Calculated properties

compound; symmetry; case; theory; DOS within ~0.2 eV of EF [states/eV per atom]
TiTaNb2N4; P4/mmm; pressure: 3 GPa; DFT (PBE); 0.460
RbHgSe; Cmcm; -; r2SCAN meta-GGA; 1.136